Within DFT-PBEsol, RhCo6 (space group C2/m) (+1% biaxial strain in the (001) plane) is found to have a mean atomic volume of 11.1 Å^3/atom.